{"formula": "Ba3Ga2HfO8", "sg": "P-3m1", "xc": "DFT-r2SCAN", "energy above the hull (EAH) [meV atom⁻¹]": 47, "cohesive energy (E_coh) [eV per atom]": 5.83, "ρ_calc [g/cm^3]": 6.52, "SOC-corrected formation energy [eV per atom]": -2.906}
{"formula": "monoclinic AlBiO3", "sg": "C2/c", "xc": "DFT-HSE06", "theoretical band gap Eg [eV]": 3.43}
{"formula": "NaYPaS4", "sg": "Imma", "xc": "r²SCAN+rVV10 shifted to the HSE06 gap", "theoretical offset of the absorption onset above the band gap [eV]": 0.04, "direct-transition absorption onset at α = 10 × 10⁴ cm⁻¹ [eV]": 4.53, "direct absorption coefficient at 589 nm [per μm]": 3.1, "photovoltaic efficiency limit of a 0.5 μm film from direct optical transitions [%]": 23.3}
{"formula": "trigonal Ge2La6S14Zn", "sg": "P3", "xc": "DFT-HSE06", "theoretical band gap Eg [eV]": 2.85}
{"formula": "monoclinic Np5P6Y", "sg": "C2/m", "xc": "DFT-r2SCAN", "N(EF) including spin-orbit coupling [per eV per atom]": 0.32}
{"formula": "orthorhombic SSn", "sg": "Cmc2_1", "experimental value": "SSn (orthorhombic, distorted NaCl): band gap 1.09 eV (300 K, direct)", "xc": "DFT-HSE06", "theoretical band gap Eg [eV]": 1.40}
{"formula": "orthorhombic RaSe3V", "sg": "Cmc2_1", "xc": "r²SCAN+rVV10 shifted to the HSE06 gap", "n (E ∥ a, λ = 589 nm)": 3.02, "refractive index n along [010] at λ = 589 nm": 3.10, "c-axis refractive index at 589 nm": 2.86}
{"formula": "monoclinic Al6Ga2Mg", "sg": "C2/m", "xc": "DFT-r2SCAN", "ρ × λ (worst axis) [×10⁻¹⁶ Ω m²]": 8.24}
{"formula": "tetragonal Fe2RaS4", "sg": "I4/m", "xc": "DFT-r2SCAN", "energy above the hull (EAH) [meV atom⁻¹]": 0.0, "cohesive energy (E_coh) [eV per atom]": 4.39, "ρ_calc [g/cm^3]": 4.67, "SOC-corrected formation energy [eV per atom]": -1.158}
{"formula": "Tm2CuB4O10", "sg": "P21/c", "xc": "r²SCAN+U", "average spin moment per Cu atom including induced moments [μB]": 1}
{"formula": "cubic CaLaPdPt", "sg": "F-43m", "xc": "DFT-r2SCAN", "imaginary part of the dielectric constant due to interband transitions at 3 eV": 11, "imaginary part of the dielectric constant due to interband transitions at 5 eV": 10}
{"formula": "orthorhombic AlHoPd", "xc": "DFT-r2SCAN", "stiffness matrix element C11 [GPa]": 147, "stiffness matrix element C12 [GPa]": 74.5, "stiffness matrix element C13 [GPa]": 85.8, "stiffness matrix element C22 [GPa]": 168, "stiffness matrix element C23 [GPa]": 89.8, "stiffness matrix element C33 [GPa]": 151}
{"formula": "orthorhombic RuSbY", "sg": "Pnma", "xc": "DFT-r2SCAN", "L*": 72, "CIELAB a*": -1, "yellowness (b*)": 2, "C*": 2}
{"formula": "cubic InLa7", "sg": "Fm-3m", "xc": "DFT-r2SCAN", "reflectance (λ = 450 nm) [%]": 70, "reflectance (λ = 550 nm) [%]": 76, "reflectance (λ = 633 nm) [%]": 73, "reflectance (λ = 650 nm) [%]": 72}
{"formula": "orthorhombic BiCa6Sb3", "sg": "Cmc2_1", "xc": "r²SCAN+rVV10", "minimum Ca–Bi interatomic distance [Å]": 3.02, "minimum Ca–Sb interatomic distance [Å]": 3.09}
{"formula": "triclinic C16H12Cl3NO3", "sg": "P-1", "xc": "r²SCAN+rVV10", "hole mass along an axis tilted 7° from [11−1] [m0]": 1.5, "hole mass along an axis tilted 7° from [1−1−1] [m0]": 9.3}